DFT results

The band of the bend of SH bonded to Hf and Zn (the 3rd highest in wavenumber of 4 such; one mode per cell) at the reacting site after the step S-H* + HfCl4 → S-HfCl3* + HCl on (110) face of zinc-blende ZnS covered with one H2S per outermost zinc atom, with one in three molecules dissociated into SH and H (1.2 nm² cell) was studied in DFT-PBEsol (remark: the product may have lower forms), where its wave number (harmonic) equals 441 cm⁻¹.

Within r2SCAN+rVV10, the reaction Al(CH3)* + F* + Al(CH3)3(g) → Al(CH3)2* + AlF(CH3)2(g) at a top Al atom (originally bonded to 6 F) on six-coordinate site of α-AlF3(01-12) (1.92 nm² cell) (remark: not checked against measurements) is found to have a reaction energy for uptake of the ligand of 1.02 eV.